LAK on r²SCAN geometries gives an O atom (bonded to 2 In, 1 Ga and 1 Zn; 3.87 Å from the defect) at an O vacancy holding one H (charge +1; as H on metal; the missing O was bonded to 1 In, 1 Ga and 1 Zn; nearest metals In at 1.9 Å, Ga at 2.3 Å, Zn at 2.4 Å, In at 2.8 Å and In at 3.4 Å) in amorphous InGaZnO4 (remark: such values missed their lab check; a learned potential made the glass) an oxygen-17 quadrupolar coupling C_Q of -2.23 MHz. HSE06 on r²SCAN geometries gives an O atom (bonded to 2 In and 2 Zn; 2.66 Å from the defect) at interstitial H (charge +1; as a hydroxyl; nearest metals Zn at 2.4 Å, In at 2.5 Å, In at 2.6 Å, In at 2.7 Å and In at 2.7 Å) in amorphous In-Ga-Zn oxide (In:Ga:Zn = 4:1:1) (remark: such values missed their lab check; a learned potential made the glass) an oxygen-17 quadrupolar coupling C_Q of 2.55 MHz.